Calculated properties

cubic GaAs, C dopant on a Ga site, q = -1, no scattering by free electrons or holes by PBEsol (partly with r2SCAN force constants) + T-matrix and Boltzmann transport (remark: the same calculation in r2SCAN missed its lab check on dopants that give free carriers; the defect's scattering is probably a little low; from a small supercell, whose images affect the defect strongly; the force constants are rough) → κph (T = 300 K, n_def = 1 × 10¹⁷ cm⁻³) 35.9 W m⁻¹ K⁻¹, phonon thermal conductivity at 300 K and a defect density of 1 × 10¹⁸ cm⁻³ 35.7 W m⁻¹ K⁻¹, κL at 300 K with 1 × 10¹⁹ defects/cm³ 33.5 W m⁻¹ K⁻¹, lattice thermal conductivity at 300 K for a defect concentration of 1 × 10²⁰ cm⁻³ 23.0 W m⁻¹ K⁻¹, κL at 300 K with 1 × 10²¹ defects/cm³ 9.39 W m⁻¹ K⁻¹
C in Fd-3m, interstitial Zn, charge -1, 1 unpaired electron, no free-carrier scattering by PBEsol (partly with r2SCAN force constants) + T-matrix and Boltzmann transport (remark: the same calculation in r2SCAN missed its lab check on dopants that give free carriers; leaves out scattering by the defect's spin or reorientation; rough, as it's largely extrapolated to long waves; from a small supercell, whose images affect the defect strongly) → κL at 300 K with 1 × 10²¹ defects/cm³ 136 W m⁻¹ K⁻¹
rhombohedral GaInZnO4 in R3m, No. 160, Nb dopant on a Zn site, ordered approximant, 1e20 defects/cc, each with charge +3, excl. free-carrier scattering, directional avg. by HSE06 (partly with r2SCAN force constants) + T-matrix and Boltzmann transport (remark: the same calculation in r2SCAN missed its lab check on dopants that give free carriers; the real, disordered material conducts heat much less well) → lattice thermal conductivity κL at 300 K in the mass-only approximation for defect scattering 24.5 W m⁻¹ K⁻¹
wurtzite AlN, Mg dopant on an Al site, charge state -1, free-carrier scattering neglected, defect concentration 1 × 10²⁰ cm⁻³, directionally averaged by HSE06 (partly with r2SCAN force constants) + T-matrix and Boltzmann transport (remark: the same calculation in r2SCAN missed its lab check on dopants that give free carriers; the defect's scattering is probably a little low) → lattice thermal conductivity κL at 300 K including only the force-constant perturbation of the defect 265 W m⁻¹ K⁻¹
3C-SiC, Ca dopant on a Si site, defect density 1e20 cm-3, +1 charge state, 3 unpaired spins, electron-phonon scattering not included by r2SCAN + T-matrix and Boltzmann transport (remark: this method missed its lab check on dopants that give free carriers; the defect's scattering is probably a little low; leaves out scattering by the defect's spin or reorientation; may not be converged in the phonon mesh) → lattice thermal conductivity κL at 300 K including only the force-constant perturbation of the defect 166 W m⁻¹ K⁻¹
cassiterite (SnO2), P dopant on an O site, q = +5, P relaxed off-site to a vacancy–interstitial-like geometry, no electron–phonon scattering, defect density 1e20 cm⁻³, isotropic average by r2SCAN + T-matrix and Boltzmann transport (remark: this method missed its lab check on dopants that give free carriers; the defect's scattering is probably a little low; its structure depends on the supercell's size) → lattice thermal conductivity κL at 300 K including only the force-constant perturbation of the defect 18.5 W m⁻¹ K⁻¹
zinc-blende BP in F-43m, interstitial Na, charge +1, no free-carrier scattering, 1e20 defects/cm³ by HSE06 (partly with r2SCAN force constants) + T-matrix and Boltzmann transport (remark: the same calculation in r2SCAN missed its lab check on dopants that give free carriers) → phonon thermal conductivity at 300 K including only the defect's force-constant perturbation and not its mass 314 W m⁻¹ K⁻¹
diamond cubic Si, substitutional N, neutral, off-center N, 1 unpaired electron, defect concentration 1×10²⁰ cm⁻³ by PBEsol (partly with r2SCAN force constants) + T-matrix and Boltzmann transport (remark: the same calculation in r2SCAN missed its lab check; leaves out scattering by the defect's spin or reorientation; from a small supercell, whose images affect the defect strongly; sensitive to a small gap between the defect's levels) → lattice thermal conductivity κL at 300 K in the mass-only approximation for defect scattering 122 W m⁻¹ K⁻¹, lattice thermal conductivity κL at 300 K including only the force-constant perturbation of the defect 67.8 W m⁻¹ K⁻¹
corundum-type Ga2O3, In dopant on a Ga site, neutral charge state, isotropic average by HSE06 (partly with r2SCAN force constants) + T-matrix and Boltzmann transport (remark: the same calculation in r2SCAN missed its lab check) → κph (T = 300 K, n_def = 1 × 10¹⁷ cm⁻³) 14.7 W m⁻¹ K⁻¹, phonon thermal conductivity at 300 K and a defect density of 1 × 10¹⁸ cm⁻³ 14.7 W m⁻¹ K⁻¹, κL at 300 K with 1 × 10¹⁹ defects/cm³ 14.6 W m⁻¹ K⁻¹, lattice thermal conductivity at 300 K for a defect concentration of 1 × 10²⁰ cm⁻³ 14.0 W m⁻¹ K⁻¹, κL at 300 K with 1 × 10²¹ defects/cm³ 11.2 W m⁻¹ K⁻¹
MgO in Fm-3m, Zr on Mg's site, charge +2, no free-carrier scattering, 1e20 defects/cm³ by r2SCAN + T-matrix and Boltzmann transport (remark: this method missed its lab check on dopants that give free carriers; the defect's scattering is probably a little low) → κL (300 K, boundary MFP 20 nm) 15.8 W m⁻¹ K⁻¹, κL (300 K, boundary MFP 100 nm) 23.9 W m⁻¹ K⁻¹, κL (300 K, boundary MFP 1000 nm) 31.7 W m⁻¹ K⁻¹
zinc-blende Ge0.5Si0.5, Al at an interstitial site, ordered model, q = +1, n_def = 1×10²⁰ cm⁻³, without phonon-carrier scattering by r2SCAN + T-matrix and Boltzmann transport (remark: this method missed its lab check on dopants that give free carriers; the real, disordered material conducts heat much less well) → phonon thermal conductivity at 300 K including only the defect's force-constant perturbation and not its mass 80.5 W m⁻¹ K⁻¹
corundum (Al2O3), N dopant on an O site, uncharged, 1 unpaired spin per defect, 1×10^20 defects per cm³, mean over directions by PBEsol (partly with r2SCAN force constants) + T-matrix and Boltzmann transport (remark: the same calculation in r2SCAN missed its lab check; leaves out scattering by the defect's spin or reorientation) → κL (300 K, boundary MFP 20 nm) 12.3 W m⁻¹ K⁻¹, κL (300 K, boundary MFP 100 nm) 20.6 W m⁻¹ K⁻¹, κL (300 K, boundary MFP 1000 nm) 30.1 W m⁻¹ K⁻¹